Computed values

Task: estimate the DFT (r2SCAN) result for a (10-1) slab of dolerophanite (Cu2O(SO4)).
Answer: specific surface energy 0.29 J/m²